HSE06 hybrid DFT predicts that B-Ta2O5 (C2/c) has a net magnetic moment μ of 0.00 μ_B/atom. BEEF-vdW, on RPBE's structures gives Cu₁₂Ga₃Ge(001) (Pmm2) (slab: large) an E_ads of COOH (BEEF-vdW) of -0.20 eV, an E_ads of HCOO (BEEF-vdW) of -1.21 eV and a BEEF-vdW adsorption energy of COOH relative to that of HCOO of 1.02 eV. r2SCAN+rVV10 predicts that Ac₂OsO₆(102̄) (P2₁/c) has a surface energy σ of 0.76 J/m^2. DFT (PBEsol) predicts that Bi6SbO12 (R-3) has a volume per atom of 15.0 Å³/atom. DD-r2SCANH with spin-orbit coupling gives TlGaF₆ (R3̄) a DD-r2SCANH minimum direct gap minus fundamental gap of 0.01 eV. r2SCAN meta-GGA predicts that the (110) surface of LiHf3N4 (Pm-3m) has a surface energy σ of 1.82 J/m^2. r2SCAN meta-GGA gives CaGa₄O₇(311̄) (C2/c) (remark: on (31−1), with the saddle 0.89 eV below the gas) an activation energy for H₂O dissociation from the gas phase (this run's DFT functional) of 0.00 eV. r2SCAN+rVV10 gives NbNi (R3̄m) a formation energy of -0.21 eV per atom. In experiments on NbNi (phase not stated), the formation enthalpy is -45.2 kJ/mol.